Calculated properties

At the HSE06 level, F on O's site next to N on O's site in HfZrO4 in Pc (polar orthorhombic phase, Hf and Zr in alternate (001) planes, charge +1, spin 1/2, on the O site with 1 Hf and 2 Zr at a mean 2.11 Å and the O site with 2 Hf and 1 Zr at a mean 2.11 Å, about C1 symmetry, nucleus: F with 2 Zr at 2.14 to 2.29 Å and 1 Hf at 2.31 Å, part of the defect, 2.85 Å from the atom with the most spin) (remark: this charge is never the stable one; in a test radical the isotropic part was over 25% off the all-electron value) shows an isotropic part of the fluorine-19 hyperfine coupling of -7.46 MHz and an anisotropic ¹⁹F hyperfine constant b (A∥ = a + 2b) of 1.89 MHz.
At the HSE06 level, a fluorine-for-oxygen substitution neighboring a germanium monovacancy in hexagonal germania (charge 0, spin 1/2, about C1 symmetry, nucleus: F with 1 Ge at 1.71 Å, part of the defect, 2.91 Å from the atom with the most spin) (remark: in a test radical the isotropic part was over 25% off the all-electron value) shows an isotropic part of the fluorine-19 hyperfine coupling of -0.95 MHz and an anisotropic ¹⁹F hyperfine constant b (A∥ = a + 2b) of 3.00 MHz.
At the PBEsol on HSE06 geometries level, a fluorine-for-oxygen substitution neighboring a phosphorus-for-silicon substitution in sinoite (disilicon dinitride oxide) (charge +1, spin 1/2, about C1 symmetry, nucleus: F with 1 Si at 1.60 Å, part of the defect, 2.86 Å from the atom with the most spin) (remark: in a test radical the isotropic part was over 25% off the all-electron value) shows an isotropic part of the fluorine-19 hyperfine coupling of 9.67 MHz and an anisotropic ¹⁹F hyperfine constant b (A∥ = a + 2b) of 1.28 MHz.
At the r²SCAN on HSE06 geometries level, a tungsten-for-indium substitution neighboring fluorine in an interstitial position in monoclinic IGZO (InGaZnO4) in P2/m (Ga and Zn ordered in rows, charge +1, spin 1/2, on the In site with 6 O at a mean 2.19 Å, about Cs symmetry, nucleus: F with 2 In at 2.19 Å, 3 O at 2.21 to 2.46 Å and 1 Ga at 2.33 Å, part of the defect, 3.52 Å from the atom with the most spin) (remark: sensitive to the k-mesh; rough, as it's sensitive to the k-mesh; in a test radical the isotropic part was over 25% off the all-electron value) shows an isotropic part of the fluorine-19 hyperfine coupling of -4.97 MHz and an anisotropic ¹⁹F hyperfine constant b (A∥ = a + 2b) of -2.85 MHz.
At the DD-PBE0 on HSE06 geometries level, a carbon-for-oxygen substitution neighboring a fluorine-for-oxygen substitution in orthorhombic hafnia (HfO2) in Pca2_1 (charge +2, spin 1/2, on the O site with 3 Hf at a mean 2.10 Å and the O site with 3 Hf at a mean 2.10 Å, about C1 symmetry, nucleus: F with 3 Hf at 2.15 to 2.43 Å, part of the defect, 2.76 Å from the atom with the most spin) (remark: the electron may be partly the host's own) shows an isotropic part of the fluorine-19 hyperfine coupling of 60.8 MHz, an anisotropic ¹⁹F hyperfine constant b (A∥ = a + 2b) of 18.3 MHz and a spin density integrated over the atom's Voronoi cell of 0.018 electrons.